Simulation summary

With r²SCAN, we obtain for triclinic ordered LiSr2Mg0.5Zn1.5GaN4 (P1) a bulk modulus B of 105 GPa. Calculations on orthorhombic AgHf (Cmcm) with r²SCAN yield a bulk modulus B of 120 GPa. With r²SCAN, we obtain for orthorhombic strontium monogermanide (Pnma) a bulk modulus B of 43 GPa. As measured, ZrW2O8 (cubic, P213) has a bulk modulus of 72.5 GPa. Calculations on triclinic zirconium tungstate (P-1) with r2SCAN+rVV10 yield a bulk modulus B of 76 GPa. Calculations on hexagonal SnTi36MgSi16N18 (P-6m2) with r²SCAN yield a bulk modulus B of 187 GPa. Calculations on tetragonal Sn5PbPt3 (P4/nmm) with r²SCAN yield a bulk modulus B of 99 GPa. With r²SCAN, we obtain for monoclinic TiCu3O4 (C2/m) a bulk modulus B of 108 GPa. Calculations on monoclinic Tc3Mo3RbCsSb3Se3 (P21/m) with r2SCAN+rVV10 yield a bulk modulus B of 33 GPa. Calculations on tetragonal Th4Ge3Bi (I4/mmm) with r2SCAN+rVV10 yield a bulk modulus B of 90 GPa. With r²SCAN, we obtain for tetragonal ordered K2PdGe0.5Si4.5S12 (P4/n) a bulk modulus B of 16 GPa. Calculations on Ca2OSe (Pmmm) with r²SCAN yield a bulk modulus B of 69 GPa. Calculations on hexagonal SnRaO3 (P63/mmc) with r²SCAN yield a bulk modulus B of 114 GPa. Calculations on orthorhombic NbCuS3 (Pnma) with r²SCAN yield a bulk modulus B of 47 GPa. Calculations on orthorhombic Cd2SrAs2 (Pnma) with r2SCAN+rVV10 yield a bulk modulus B of 51 GPa. Calculations on tetragonal Zn2Pd4CsAs2 (P4/mmm) with r2SCAN+rVV10 yield a bulk modulus B of 61 GPa. With r2SCAN+rVV10, we obtain for trigonal Zr3Na2O2N2 (P-3m1) a bulk modulus B of 90 GPa. Calculations on PtCuAl2 (Fm-3m) with PBEsol yield a bulk modulus B of 171 GPa. With r2SCAN+rVV10, we obtain for monoclinic arsenic monoxide (P21/c) a bulk modulus B of 28 GPa. With r²SCAN, we obtain for Nd5Er9Pt6 (Cm) a bulk modulus B of 61 GPa. With r2SCAN+rVV10, we obtain for Na3VSe4 (P212121) a bulk modulus B of 22 GPa. With PBEsol, we obtain for tetragonal V4SiSb2 (I4/mcm) a bulk modulus B of 135 GPa. With r²SCAN, we obtain for Hf3Au4Sn4 (I-42m) a bulk modulus B of 107 GPa. Calculations on monoclinic Be4MgSe2S3 (C2) with r2SCAN+rVV10 yield a bulk modulus B of 82 GPa. With r²SCAN, we obtain for monoclinic MoBiCsO5 (P2/c) a bulk modulus B of 13 GPa.